DFT results

Within PBEsol, a neutral platinum vacancy in LaRh2PtB [P4/mmm, no. 123] (30-atom cell) is found to have a mean density of states in a window of roughly ±0.4 eV centred on E_F of 0.236 states/eV per atom. Mg2Tl(10-10) [P-62m, no. 189] (21.1 Å film) was studied in r2SCAN, where its mean nearest-neighbour distance equals 2.972 Å, its extent of the slab's atomic coordinates along the surface normal equals 19.21 Å and its shortest interatomic contact equals 2.921 Å. Within r2SCAN0, Ba8Au2P2TeSeS2 [Pm, no. 6] is found to have a calculated VBM–CBM gap of 1.80 eV. Within MS-B86bl, V4AuC3 [P6_3/mmc, no. 194] is found to have a mean density of states in a window of roughly ±0.4 eV centred on E_F of 0.570 states/eV per atom.